First-principles data

crystal	space group	method	remark	K0 [GPa]
PdO2 (palladium oxide)	P-3m1, trigonal	LDA	doubtful: it relaxed to a cell whose proportions differ from the given one's by over 8%	86